| formula | symmetry | case | theory | remark | result |
|---|---|---|---|---|---|
| gaseous CH3CF2CH3 | - | name: 2,2-difluoropropane | G0W0@ωB97X-D3(BJ)//ωB97X-D3(BJ) | - | ionisation energy of occupied level 7, counted from the highest, degenerate levels grouped 17.6 eV; ionisation energy of occupied level 8, counted from the highest, degenerate levels grouped 18.6 eV |
| HfZrO4 | Pc | Si on Hf's site next to interstitial H, polar orthorhombic phase, Hf and Zr in alternate (001) planes, charge 0, spin 1/2, about C1 symmetry, nucleus: O with 1 Si at 1.64 Å, 1 Hf at 2.12 Å and 1 Zr at 2.26 Å, 1.64 Å from the atom with the most spin | r²SCAN on HSE06 geometries | this charge is never the stable one; in a test radical the isotropic part was over 25% off the all-electron value | isotropic ¹⁷O hyperfine constant A$_{iso}$ -27.8 MHz; ¹⁷O anisotropic HFCC A$_{aniso}$ (A∥ = A$_{iso}$ + 2A_aniso) -5.69 MHz |
| substitutional Bi at the Σ7 (321)[$\bar{1}$11] symmetric tilt grain boundary in fcc Au | - | one Bi atom per 0.32 nm² of boundary, pulled along its normal at 0 K with the lateral lattice held, 44-site bicrystal 5.1 Å across at its narrowest with boundaries 12 Å apart, strain counted from the clean bicrystal's length, tension positive | DFT-PBEsol | not fully relaxed | normal component of stress at 15% extension 6.6 GPa; normal component of stress at 18% extension 6.3 GPa; normal component of stress at 21% extension 6.2 GPa |
| amorphous In-Ga oxide (In:Ga = 1:1) | - | Ga atom (bonded to 4 O; 3.03 Å from the defect) at an O vacancy with one H 2.6 Å away (charge -1; as H on metal; the missing O was bonded to 2 In and 1 Ga; the metals nearest to the vacant site are Ga at 1.6 Å, In at 1.9 Å, In at 2.0 Å, Ga at 3.6 Å and In at 3.7 Å) | LAK on r²SCAN geometries | such values missed their lab check; a learned potential made the glass; metals trap two of the electrons, and in HSE06 such forms are almost never as stable as charge +1 | ⁷¹Ga quadrupole coupling constant (C_Q) -8.0 MHz |
| the gas-phase insertion SiH2Cl2 + GeH2 → GeH3SiHCl2 | - | - | PBE0-D3(BJ)//ωB97X-D3(BJ) | the same calculation in ωB97M-V missed its lab check on activation energies; a lower saddle may exist | enthalpy barrier at 298 K with respect to the free reactants on the singlet potential energy surface -36.4 kJ/mol |
| Pd(111) whose terrace holds 3.8 Cl atoms per nm² | - | etch step *PdCl + *Cl → PdCl2(g) (the Pd is an adatom, and takes Cl from the terrace), 1.05 nm² cell | r²SCAN+rVV10 | r2SCAN+rVV10's magnetism here may be an artefact; the open-shell product is less sure | zero-point energy correction to the reaction energy, products separated -0.02 eV |
| reaction Ir(C2H4)2(Cp)* → Ir(C2H4)(Cp)* + C2H4* on Ir(111) precovered with 3.7 NH per nm² | - | 1.61 nm² cell | rev-vdW-DF2 | this method missed its lab check on clean surfaces' barriers; the layer has a lower arrangement that the search missed; the search may have missed a lower arrangement of the layer; a lower path, on which other bonds change too, may exist; DFT didn't follow the whole path; it binds differently on the clean surface; the clean surface's value is doubtful | coverage-induced shift of the transition-state energy from its clean-surface value, both relative to the gas phase 0.83 eV |
| uncharged 180° domain wall in an SnS-type monolayer of Sn2SSe (Sn and S above, Sn and Se below) | - | started on a row with a lower metal, two walls per 6 cells | r²SCAN+rVV10 | not checked against measurements; the wall may be at a saddle, and functionals differ widely | domain wall formation energy (< 0 when stripe domains are lower in energy) 54.94 meV/Å; max. polar off-centering between DWs divided by the monodomain value 0.98 |
| cubic Sc$_{2}$O$_{3}$ | - | nitrogen substitutional on oxygen, net spin 1 μB at charge +4 and 2 μB at charge +3, in a metastable form at charge +3 | DD-r²SCAN | it has rearranged away from the named sites; one charge is never the lowest (negative U); from an extrapolated curve; such barriers missed their lab check, and real ones can be far lower | classical electron capture barrier at charge +4 from the configuration coordinate diagram 0.74 eV |
| hexagonal WC | P$\bar{6}$m2, #187 | solute Pt atoms, rich limits set by the pure elements or spontaneous vacancies, ignoring other compounds | RPBE on r²SCAN geometries | not checked against measurements | Q$_{int}$ (equilibrium, W-rich, from the most stable site) 9.96 eV; Q$_{int}$ (equilibrium, C-rich, from the most stable site) 10.36 eV |
| Σ51 (551)[1-10] symmetric tilt grain boundary in fcc Cu | - | pulled along its normal at 0 K with the lateral lattice held, 48-site bicrystal 2.5 Å across at its narrowest with boundaries 12 Å apart, 450 eV cutoff, strain counted from the clean bicrystal's length, tension positive | DFT (r2SCAN) | not fully relaxed | normal component of stress at 22.5% extension 12.5 GPa; normal component of stress at 24% extension 12.8 GPa; normal component of stress at 27% extension 13.2 GPa; normal component of stress at 30% extension 13.1 GPa |
| hexagonal TaN | P$\bar{6}$2m, #189 | solute Ni atoms, rich limits set by the pure elements or spontaneous vacancies, ignoring other compounds | PBEsol on r²SCAN geometries | the same calculation in r2SCAN missed its lab check; may not be converged with the cell's size; this route is in doubt | equilibrium activation energy Q for diffusion via Ta vacancies in the Ta-rich limit, measured from its lowest-energy site 6.34 eV; equilibrium E$_{a}$ for Ta-vacancy-assisted diffusion from the ground-state site, N-rich 3.65 eV |